We ran PBE0-D3(BJ)/SMD//B3LYP-D4 on the Zn(OH)(H2O)2-OZn(OH)(H2O)2 + HF2⁻ reaction in water (Zn-O cleavage, cluster model of In, Ga, Zn or Sn oxide, e.g. IGZO, ITO) (3 further explicit waters, etchant at 1 mol/L, a path on which the metal first binds the new group) (remark: this method missed its lab check; includes the metal's uptake of water; the metal may hold too few waters; forms with a further bridge, which can be much lower, were left out) and found that its reactant-complex free energy at 25 °C, referenced to the free reactants is -36.5 kJ mol⁻¹, its G_rel of the 1st TS (forming Zn–F bond, 25 °C, zero at separated reactants) is -17.4 kJ mol⁻¹, its relative Gibbs energy ΔG of the intermediate (bond uncleaved, incoming non-water group bound to the metal, 25 °C, separated reactants as zero) is -37.6 kJ mol⁻¹, its Gibbs energy of the second transition state relative to the separated reactants (Zn-O forms and Zn-O breaks, 25 °C) is 8.0 kJ/mol and its ΔGPC relative to isolated reactants (T = 25 °C) is -27.3 kJ mol⁻¹. When the Si–N bond-breaking step in wet etching of silicon nitride by aqueous HF (SiH-NH at one corner of a Si4(NH)6 cage cluster, H at the others) (3 further explicit waters, etchant at 1 mol/L, associative path) is calculated with ωB97M-V/SMD//B3LYP-D4 (remark: this method missed its lab check), the reactant-complex free energy at 25 °C, referenced to the free reactants is 11.4 kJ mol⁻¹, the G_rel of the 1st TS (forming Si–F bond, 25 °C, zero at separated reactants) is 18.4 kJ mol⁻¹, the Gibbs free energy of the intermediate (adduct) relative to the separated reactants at 25 °C is -52.9 kJ mol⁻¹ and the ΔGPC relative to isolated reactants (T = 25 °C) is -118.1 kJ mol⁻¹. We ran PBE0-D3(BJ)/SMD//B3LYP-D4 on water-induced Ge–Ge bond scission in the Ge(GeH3)2(OH)-GeH3 cluster model of germanium in aqueous solution (3 further explicit waters, in pure water, direct path with no adduct) (remark: this method missed its lab check) and found that its reactant-complex free energy at 25 °C, referenced to the free reactants is 9.3 kJ mol⁻¹, its ΔG(INT) relative to isolated reactants (bond cleaved, new group on central atom, T = 25 °C) is 126.8 kJ mol⁻¹ and its ΔGPC relative to isolated reactants (T = 25 °C) is 26.8 kJ mol⁻¹. When the SiH2(OH)-SiH2OH + CH3CO3H reaction (aqueous Si-Si oxidation, cluster model of Si) (3 further explicit waters, etchant at 1 mol/L, multistep oxidation) is calculated with ωB97M-V/SMD//B3LYP-D4 (remark: this method missed its lab check), the reactant-complex free energy at 25 °C, referenced to the free reactants is 20.5 kJ mol⁻¹, the Gibbs energy change at 25 °C on going from the separated reactants to transition state 1 (Si-O formation accompanied by 2 H transfers) is 63.6 kJ mol⁻¹, the Gibbs free energy of the intermediate (adduct) relative to the separated reactants at 25 °C is 60.0 kJ mol⁻¹, the ΔG‡ of TS2 measured from the separated reactants at 25 °C (Si–O formation with Si–Si and O–O scission) is 73.5 kJ mol⁻¹ and the ΔGPC relative to isolated reactants (T = 25 °C) is -562.5 kJ mol⁻¹.